Calculated properties

HSE06 run on AgZn2InTe4 (I-42m), Pb_In, site fraction 1/4 finished: substitutional energy = 1.30 eV
PBEsol run on Nd2O2S (P-3m1) finished: lattice parameter a = 3.888 angstrom, c-axis lattice parameter = 6.695 angstrom, crystallographic density D_x = 6.679 g/cc, mean nearest-neighbour distance = 2.444 angstrom, minimum interatomic distance = 2.324 angstrom; vs experiment: a = 3.94, c = 6.752 Å (powder, XRD pattern fitting), density 6.22 g/cm³
PBEsol run on L12 MnNi3 (Pm-3m), vanadium atom occupying a Mn lattice site, site fraction 1/8 (remark: doubtful) finished: net spin magnetisation per cell = 31.66 Bohr magnetons
PBEsol run on CaAg2AlS4 (I-42m), neutral Al vacancy, 32-atom cell, from the pure elements finished: formation energy = 5.08 eV